At the HSE06-D3(BJ)//r²SCAN+rVV10 level, the etch step (*O)Si(CH3)3 + HF(g) → *OH + SiF(CH3)3(g) (HF breaking the last Si-O back bond) on hydroxylated (101) face of α-cristobalite (SiO₂) bearing 4.9 Q³ silanols per nm² (supercell cross-section 1.63 nm²) shows a slab LUMO energy vs. vacuum after reaction, with any gas-phase product removed of -1.45 eV.

At the HSE06 ΔSCF on r²SCAN+rVV10 geometries level, a surface Ga atom (bonded to 4 O, and to O of the adsorbate; 1.6 Å below the adsorbate-free surface's top heavy atom) beside reacted H2O (split into OH (on Ga and In) and H (on O)) on clean surface of InGaZnO₄ in the amorphous phase (0.86 nm⁻² coverage) (remark: its lab check passed, but had no case like this; one small patch, and a learned potential made the glass; other products may be lower) shows a ΔEB(Ga 2p3/2) relative to the substrate line of 1.08 eV.